CuPSe$_{3}$Tl (space group P2$_{1}$/c)
functional: AMSET without the carriers' screening of phonons (r2SCAN's bands fitted to HSE06's, with spin-orbit coupling)
relative contribution of polar optical phonons to hole scattering in the pure crystal at 600 K: 98 %
AMSET p-type PF_best/PF_worst at 600 K and the optimal doping for the best axis: 1.3
(S²σ)_max for hole doping along the highest-PF axis (AMSET, T = 600 K): 2.3 μW/(cm K²)
σ (p = 10¹⁹ cm⁻³, 600 K, AMSET): 2 S/cm
hole mobility at p = 10¹⁹ cm⁻³ and 600 K (AMSET): 1 cm² V⁻¹ s⁻¹

AlH$_{2}$K (space group Cmcm)
functional: AMSET without the carriers' screening of phonons (r2SCAN's bands fitted to HSE06's, with spin-orbit coupling)
relative contribution of polar optical phonons to hole scattering in the pure crystal at 600 K: 78 %
AMSET p-type PF_best/PF_worst at 600 K and the optimal doping for the best axis: 1000
(S²σ)_max for hole doping along the highest-PF axis (AMSET, T = 600 K): 43.2 μW/(cm K²)
σ (p = 10¹⁹ cm⁻³, 600 K, AMSET): 14 S/cm
hole mobility at p = 10¹⁹ cm⁻³ and 600 K (AMSET): 9 cm² V⁻¹ s⁻¹

stannite copper zinc silicon sulfide (space group I$\bar{4}$2m)
functional: AMSET without the carriers' screening of phonons (r2SCAN's bands fitted to HSE06's, with spin-orbit coupling)
relative contribution of polar optical phonons to hole scattering in the pure crystal at 600 K: 98 %
AMSET p-type PF_best/PF_worst at 600 K and the optimal doping for the best axis: 2.1
(S²σ)_max for hole doping along the highest-PF axis (AMSET, T = 600 K): 20.8 μW/(cm K²)
σ (p = 10¹⁹ cm⁻³, 600 K, AMSET): 15 S/cm
hole mobility at p = 10¹⁹ cm⁻³ and 600 K (AMSET): 9 cm² V⁻¹ s⁻¹

Zn2TeS (space group Cm)
functional: AMSET without the carriers' screening of phonons (r2SCAN's bands fitted to HSE06's, with spin-orbit coupling)
relative contribution of polar optical phonons to hole scattering in the pure crystal at 600 K: 90 %
AMSET p-type PF_best/PF_worst at 600 K and the optimal doping for the best axis: 54.3
(S²σ)_max for hole doping along the highest-PF axis (AMSET, T = 600 K): 31.3 μW/(cm K²)
σ (p = 10¹⁹ cm⁻³, 600 K, AMSET): 28 S/cm
hole mobility at p = 10¹⁹ cm⁻³ and 600 K (AMSET): 17 cm² V⁻¹ s⁻¹

Al$_{2}$Fe$_{3}$Si$_{3}$ (space group P$\bar{1}$)
functional: AMSET without the carriers' screening of phonons (r2SCAN's bands fitted to HSE06's, with spin-orbit coupling)
relative contribution of polar optical phonons to hole scattering in the pure crystal at 600 K: 93 %
AMSET p-type PF_best/PF_worst at 600 K and the optimal doping for the best axis: 2.9
(S²σ)_max for hole doping along the highest-PF axis (AMSET, T = 600 K): 37.3 μW/(cm K²)
σ (p = 10¹⁹ cm⁻³, 600 K, AMSET): 81 S/cm
hole mobility at p = 10¹⁹ cm⁻³ and 600 K (AMSET): 50 cm² V⁻¹ s⁻¹

chalcopyrite magnesium germanium phosphide
functional: AMSET without the carriers' screening of phonons (r2SCAN's bands fitted to HSE06's, with spin-orbit coupling)
relative contribution of polar optical phonons to hole scattering in the pure crystal at 600 K: 91 %
AMSET p-type PF_best/PF_worst at 600 K and the optimal doping for the best axis: 1.1
(S²σ)_max for hole doping along the highest-PF axis (AMSET, T = 600 K): 22.0 μW/(cm K²)
σ (p = 10¹⁹ cm⁻³, 600 K, AMSET): 51 S/cm
hole mobility at p = 10¹⁹ cm⁻³ and 600 K (AMSET): 32 cm² V⁻¹ s⁻¹

La2N2S (space group C2/c)
functional: AMSET without the carriers' screening of phonons (r2SCAN's bands fitted to HSE06's, with spin-orbit coupling)
relative contribution of polar optical phonons to hole scattering in the pure crystal at 600 K: 95 %
AMSET p-type PF_best/PF_worst at 600 K and the optimal doping for the best axis: 32.4
(S²σ)_max for hole doping along the highest-PF axis (AMSET, T = 600 K): 37.2 μW/(cm K²)
σ (p = 10¹⁹ cm⁻³, 600 K, AMSET): 14 S/cm
hole mobility at p = 10¹⁹ cm⁻³ and 600 K (AMSET): 9 cm² V⁻¹ s⁻¹

ordered RbTe$_{0.5}$S$_{0.5}$ (space group Pnma)
functional: AMSET without the carriers' screening of phonons (r2SCAN's bands fitted to HSE06's, with spin-orbit coupling)
relative contribution of polar optical phonons to hole scattering in the pure crystal at 600 K: 97 %
AMSET p-type PF_best/PF_worst at 600 K and the optimal doping for the best axis: 4.0
(S²σ)_max for hole doping along the highest-PF axis (AMSET, T = 600 K): 0.9 μW/(cm K²)
σ (p = 10¹⁹ cm⁻³, 600 K, AMSET): 0.00 S/cm
hole mobility at p = 10¹⁹ cm⁻³ and 600 K (AMSET): 0.0 cm² V⁻¹ s⁻¹

BiNSr$_{4}$Te (space group I4mm)
functional: AMSET without the carriers' screening of phonons (r2SCAN's bands fitted to HSE06's, with spin-orbit coupling)
relative contribution of polar optical phonons to hole scattering in the pure crystal at 600 K: 97 %
AMSET p-type PF_best/PF_worst at 600 K and the optimal doping for the best axis: 1.5
(S²σ)_max for hole doping along the highest-PF axis (AMSET, T = 600 K): 4.98 μW/(cm K²)
σ (p = 10¹⁹ cm⁻³, 600 K, AMSET): 24 S/cm
hole mobility at p = 10¹⁹ cm⁻³ and 600 K (AMSET): 15 cm² V⁻¹ s⁻¹

O$_{3}$SiZr (space group R$\bar{3}$)
functional: AMSET without the carriers' screening of phonons (r2SCAN's bands fitted to HSE06's, with spin-orbit coupling)
relative contribution of polar optical phonons to hole scattering in the pure crystal at 600 K: 99 %
AMSET p-type PF_best/PF_worst at 600 K and the optimal doping for the best axis: 3.9
(S²σ)_max for hole doping along the highest-PF axis (AMSET, T = 600 K): 6.7 μW/(cm K²)
σ (p = 10¹⁹ cm⁻³, 600 K, AMSET): 14 S/cm
hole mobility at p = 10¹⁹ cm⁻³ and 600 K (AMSET): 9 cm² V⁻¹ s⁻¹

CuGaSe$_{4}$Sn (space group I$\bar{4}$)
functional: AMSET without the carriers' screening of phonons (r2SCAN's bands fitted to HSE06's, with spin-orbit coupling)
relative contribution of polar optical phonons to hole scattering in the pure crystal at 600 K: 94 %
AMSET p-type PF_best/PF_worst at 600 K and the optimal doping for the best axis: 1.0
(S²σ)_max for hole doping along the highest-PF axis (AMSET, T = 600 K): 19.9 μW/(cm K²)
σ (p = 10¹⁹ cm⁻³, 600 K, AMSET): 27 S/cm
hole mobility at p = 10¹⁹ cm⁻³ and 600 K (AMSET): 17 cm² V⁻¹ s⁻¹